Computed values

formula & symmetry & case & theory & result \\
\hline
orthorhombic SiCoGe & No. 62 & - & PBEsol & N(E) within ~0.4 eV of EF 0.588 states/eV per atom \\
Ba3SiBr2 & Immm & on the lattice of Ba3SiCl2 & r2SCAN & N(E) within ~0.2 eV of EF 0.298 states/eV per atom \\